Computed values

[optB88-vdW//rev-vdW-DF2] HF adsorbed on Ru(0001) (remark: the same calculation in rev-vdW-DF2 missed its lab check on binding energies): harmonic free energy of adsorption at 10 Pa (200 °C) = 0.70 eV, harmonic free energy of adsorption at 10 Pa (300 °C) = 0.89 eV, harmonic free energy of adsorption at 10 Pa (400 °C) = 1.08 eV
[PBE0-D3(BJ)/SMD//B3LYP-D4] attack by the O atom of aqueous NH2OH on SiO2 (modeled by the Si(OH)2F-OSi(OH)3 cluster) with rupture of the Si–O bond, 3 further explicit waters, etchant at 1 mol/L, associative path (remark: this method missed its lab check; in ωB97M-V/SMD it lies below a neighboring minimum, so is no barrier from that side): Gibbs energy of the second transition state relative to the separated reactants (3 H transfers, 25 °C) = 64.5 kJ/mol
[transition-state theory on ωB97M-V//r²SCAN+rVV10] otherwise unpassivated In0.25Ga0.75N(10-10) surface, reaction H* + H* → H2(g) (recombinative desorption) at two bonded surface atoms (Ga-H and N-H), 1.39 nm² cell (remark: r2SCAN+rVV10 missed its lab check on barriers; one random arrangement of the alloy): log10 of the rate constant of crossing the barrier in s⁻¹ (700 °C) = 0.4, log10 of the rate constant of crossing the barrier in s⁻¹ (900 °C) = 2.6, log10 of the rate constant of crossing the barrier in s⁻¹ (1100 °C) = 4.2
[ωB97X-D3(BJ)] gaseous RuBr2(CO)⁻, doublet, anion of: dibromo(carbonyl)ruthenium: Ru-Br distance (center to ligand) = 2.436 Å, Ru-C distance = 1.755 Å, Br-Ru-Br angle = 161 degrees, Br-Ru-C angle = 99 degrees
[rev-vdW-DF2] Mo(cyclo[C(CH2CH2)CHCHCHCH])(EtCp) adsorbed on Mo(110) (remark: this method missed its lab check): formation energy (against Mo(s), CH4(g) and H2(g)) = 10.41 eV
[RPBE ΔSCF on r²SCAN+rVV10 geometries] bare, unpassivated NiSi(010) (space group No. 62, Pnma setting, b shortest), surface Si atom (bonded to 4 Ni and Si, and to O of the adsorbate; 0.1 Å above the adsorbate-free surface's top heavy atom) beside adsorbed atomic O, coverage 0.89 per nm² (remark: its lab check passed, but had no case like this; the thin slab distorts; the surface is metastable, as it has a lower form; a bond of the surface opens): core-level Si 2p3/2 binding energy (from the Fermi level, calibrated to one measured line) = 99.94 eV, core-level Si 2p3/2 binding-energy shift (relative to the substrate's own line) = 0.26 eV
[LDA] GaN (wurtzite), Mg content 25% and Si content 25% of cation sites, stress-free, one quasi-random Ga24Mg12Si12N48 cell (remark: the same calculation in r2SCAN+rVV10 missed its lab check): optical permittivity perpendicular to c = 5.13, optical permittivity along c = 5.29
[r²SCAN+rVV10] one Co atom on free-standing monolayer 1H-WS2 with two neighbouring S vacancies in the upper face, where it lands from below: Bader charge of Co = 0.62 e, Hirshfeld moment of Co = 1.64 μB, net spin moment = 1 μB, shortest Co-S distance = 2.15 Å, shortest Co-W distance = 2.59 Å
[rev-vdW-DF2//r²SCAN+rVV10] amorphous TiO2 with 4.1×10¹⁴ OH/cm², reaction O-H* + Mo(PhEt)2 → O-Mo(PhEt)(PhEt·H)* (Mo(PhEt)2 = bis(ethylbenzene)molybdenum), 1.46 nm² cell (remark: r2SCAN+rVV10 missed its lab check on barriers; a lower path may exist; a spin crossing wasn't calculated; a structure isn't fully relaxed; its electronic state is in doubt; one patch of a glass that a learned potential made; the path was followed in a higher electronic state): transition-state energy (relative to the separated reactants) = -0.05 eV
[r²SCAN] Ir [Fm-3m], in tension along [210], other stresses relaxed: transverse strain (along [001], at 1% tensile strain) = -0.3 %, transverse strain (along [001], at 2.5% tensile strain) = -0.8 %, transverse strain (along [001], at 5% tensile strain) = -1.6 %, transverse strain (along [001], at 7.5% tensile strain) = -2.4 %
[a collision-limit estimate on ωB97M-V//PBE0-D3(BJ)] gas-phase reaction MoCl4(PMe3)2 → MoCl4(PMe3) + PMe3 (remark: not checked against measurements): log10 of an upper bound on the high-pressure rate constant in s⁻¹ (200 °C) = 3.9, log10 of an upper bound on the high-pressure rate constant in s⁻¹ (300 °C) = 6.3, log10 of an upper bound on the high-pressure rate constant in s⁻¹ (400 °C) = 8.0
[r²SCAN+rVV10] hydroxylated α-Al2O3 (0001) facet with bridge-bonded OH at a surface concentration of 15.3/nm², O atom (in Cl3MoO; bonded to Mo) of the adsorbed product of the step O-H* + MoOCl4 → O-MoOCl3* + HCl, coverage 0.73 per nm² (remark: the product may have lower forms): bond length O-Mo = 1.67 Å, height above the adsorbate-free surface's top heavy atom = 2.3 Å
[scalar-relativistic Hartree-Fock] isolated neutral Sb–I atom pair, lowest electronic state found, classical scattering by the repulsive part of the potential, by centre-of-mass energy (remark: not checked against measurements): momentum-transfer cross section (at 100 eV) = 6.09 Å², momentum-transfer cross section (at 300 eV) = 3.83 Å², momentum-transfer cross section (at 1000 eV) = 2.17 Å², momentum-transfer cross section (at 3000 eV) = 1.15 Å²
[r²SCAN with half a core hole] amorphous In-Ga-Zn oxide (In:Ga:Zn = 1:1:4), O atom (neighbours Ga at 1.82 Å (which has 4 O), Zn at 1.89 Å (4 O), Zn at 1.94 Å (4 O)), defect-free, quenched sample 4, 1 eV broadening, energy scale calibrated to ZnO's measured peak (remark: such values missed their lab check; a learned potential made the glass): onset of the O K-edge absorption (where the cross-section reaches 0.25 Mb) = 531.92 eV, centroid of the O K-edge absorption (over 528 to 548 eV) = 539.11 eV, peak energy of the O K-edge absorption (1st of 2 peaks) = 536.9 eV, peak energy of the O K-edge absorption (2nd of 2 peaks) = 538.8 eV
[r²SCAN+rVV10] fluorine-passivated Si(100)-2×1 surface with one fluorine atom on each dimer atom, etch step (*Si)2(*SiF)SiF + F2(g) → (*Si)2SiF2 + *SiF2 (F2 breaking the Si-Si dimer bond; biaxially strained by -2%), 1.14 nm² cell: zero-point correction to the reaction energy (from the separated reactants to the product) = 0.09 eV
[r²SCAN+rVV10] Ir adatom on a free-standing 1T-PtS2 monolayer with a nearest-neighbour S divacancy across the layer, one vacancy in the top and one in the bottom face (remark: this method missed its lab check; the empty opening is metastable; a lower state that displaces an atom of the sheet isn't counted): binding energy (at its deepest site, against the free atom, positive if bound) = 5.59 eV, energy relative to bulk Ir (at its deepest site) = 2.00 eV, energy relative to an adatom on the pristine sheet (at its deepest site) = -2.03 eV
[PBEsol (partly with r²SCAN force constants) + T-matrix and Boltzmann transport] AlAs, La dopant on an Al site, neutral, 1e20 defects/cm³ (remark: the same calculation in r2SCAN missed its lab check; from a small supercell, whose images affect the defect strongly): mean phonon-defect scattering rate (0.5 THz) = 1.0 ns⁻¹, mean phonon-defect scattering rate (1 THz) = 140 ns⁻¹, mean phonon-defect scattering rate (1.5 THz) = 30 ns⁻¹, mean phonon-defect scattering rate (2 THz) = 84 ns⁻¹, mean phonon-defect scattering rate (3 THz) = 75 ns⁻¹, mean phonon-defect scattering rate (4 THz) = 57 ns⁻¹
[r²SCAN+rVV10] one Se atom on free-standing monolayer 1H-WS2 with one S vacancy in the upper face, at the transition state for passing through (remark: bonds of the sheet break open; the guest pulls one of the sheet's atoms from its place): net spin moment = 0.00 μB
[r²SCAN] InGaZnO4 [P2/m], Os dopant on a Ga site, with its cations ordered, net spin 2 μB at charge +1 and 3 μB at charge 0 (remark: one charge would lose its carrier to a band): mass-weighted displacement ΔQ between the charge states (+1/0) = 3.16 amu^½ Å, largest displacement of an atom between the charge states (+1/0) = 0.18 Å
[HISS + transition-state theory with a kT/h prefactor] oxygen vacancy (V_O) in the vicinity of the SiO2/Si(001) interface, 0.0 Å into the Si from interface 1, total charge 0, reaction: Si-Si + H2 → Si-H + H-Si (remark: one path at one site in one model; the reactants have a lower arrangement; not checked against measurements): log10 of the zero-point-corrected forward rate per second (at 125 °C) = -6.9, log10 of the zero-point-corrected forward rate per second (at 400 °C) = 1.4
[r²SCAN + transition-state theory with r²SCAN vibrations] Al4Ca [I4/mmm], 0.2 at.% excess Ca (remark: this method missed its lab check on diffusion in compounds; a lower path may exist): Arrhenius activation energy at 300 °C of the net-transport (not tracer) diffusivity of whole formula units (along c) = 2.37 eV, log10 of the net-transport (not tracer) diffusivity of whole formula units in cm²/s at 100 °C (along c) = -32.6, log10 of the net-transport (not tracer) diffusivity of whole formula units in cm²/s at 300 °C (along c) = -21.5, log10 of the net-transport (not tracer) diffusivity of whole formula units in cm²/s at 400 °C (along c) = -18.4, prefactor of the net-transport (not tracer) diffusivity of whole formula units (along c) = 0.2 cm²/s, activation volume of the net-transport (not tracer) diffusivity of whole formula units (along c) = 0.83 atomic volumes
[LAK on r²SCAN geometries] amorphous Ga-Zn-O with Ga:Zn = 1:2, Zn atom (bonded to 5 O; to 4 O without the defect; 3.16 Å from the defect) at interstitial H (charge +1; as a hydroxyl; nearest metals Zn at 2.3 Å, Zn at 2.4 Å, Ga at 2.5 Å, Zn at 2.5 Å and Zn at 2.6 Å) (remark: such values missed their lab check; a learned potential made the glass): quadrupole coupling C_Q of ⁶⁷Zn = 18.6 MHz
[HSE06 (partly with r²SCAN force constants) + T-matrix and Boltzmann transport] rutile SnO2 [P4_2/mnm], N dopant on an O site, charge -1, no free-carrier scattering, 1e20 defects/cm³ (remark: the same calculation in r2SCAN missed its lab check on dopants that give free carriers; the defect's scattering is probably a little low): lattice thermal conductivity at 300 K (perpendicular to c) = 38.8 W/(m K), lattice thermal conductivity at 300 K (along c) = 57.9 W/(m K)
[PBEsol (partly with r²SCAN force constants) + T-matrix and Boltzmann transport] beta-Ga2O3 [C2/m], Ge dopant on a Ga site, tetrahedral Ga site, charge +1, no free-carrier scattering, 1e20 defects/cm³ (remark: the same calculation in r2SCAN missed its lab check on dopants that give free carriers): mean phonon-defect scattering rate from the mass change alone (1.5 THz) = 0.00088 ns⁻¹, mean phonon-defect scattering rate from the mass change alone (2 THz) = 0.0038 ns⁻¹, mean phonon-defect scattering rate from the mass change alone (3 THz) = 0.032 ns⁻¹, mean phonon-defect scattering rate from the mass change alone (4 THz) = 0.16 ns⁻¹, mean phonon-defect scattering rate from the mass change alone (6 THz) = 0.15 ns⁻¹